DFT results

At the r2SCAN meta-GGA level, CePtAl (space group Pnma) shows a DOS at the Fermi level (SOC included) of 1.09 per eV per atom.
According to r2SCAN meta-GGA, CaPt2B (space group P6222) has a DOS at the Fermi level (SOC included) of 0.41 per eV per atom and a spin-orbit-corrected cohesive energy E_coh of 5.48 eV per atom.